Computed values

With PBE, we obtain for potassium sodium magnesium telluride (KNaMgTe₂) (space group Ima2) a theoretical density of 3.19 g cm⁻³.